DFT results

Compound; Space group; Case; Theory; Remark; Defect formation energy [eV]
BiLuSr2O6; C2/m; neutral Sr_i defect, 30-atom supercell, referenced to the pure elements; PBEsol; -; 0.93
Hg5CdSe2Te4; Cm; neutral V_Te defect (site 1 of 4), 36-atom supercell, referenced to the pure elements; rMS-RPBEl; doubtful: it includes the strain energy of another functional's geometry; 1.09